CdIn4As4Se (Cm, No. 8) was studied in DFT-r2SCAN, where its atomic volume equals 29 Å3/atom.
Y2GaSi (P21/m) was studied in DFT-r2SCAN, where its atomic volume equals 23 Å3/atom.
Within DFT-r2SCAN, Hf2Se (P63/mmc, No. 194) is found to have an atomic volume of 21 Å3/atom.
Within DFT-r2SCAN, LaPd2Al10 (Fmmm, No. 69) is found to have an atomic volume of 17 Å3/atom.
VCr2AlB4 (Pmmm, No. 47) (without spin polarization) was studied in DFT-r2SCAN, where its atomic volume equals 9 Å3/atom.
Within DFT-r2SCAN, Sr24MnIr7O48 (P-1, No. 2) is found to have an atomic volume of 14 Å3/atom.
ScMoB2 (Amm2, No. 38) was studied in DFT-r2SCAN, where its atomic volume equals 11 Å3/atom.
Sr11CaLu24O48 (Imm2) was studied in DFT-r2SCAN, where its atomic volume equals 14 Å3/atom.
Ca2BiVO6 (Cmc21, No. 36) was studied in r²SCAN+rVV10, where its atomic volume equals 14 Å3/atom.
HgZnTe2 (P-4m2, No. 115) was studied in r²SCAN+rVV10, where its atomic volume equals 31 Å3/atom.
BeInAlTe4 (I-4, No. 82) was studied in r²SCAN+rVV10, where its atomic volume equals 30 Å3/atom.
Within DFT-r2SCAN, Cu2PtGa (P4/mmm, No. 123) is found to have an atomic volume of 13 Å3/atom.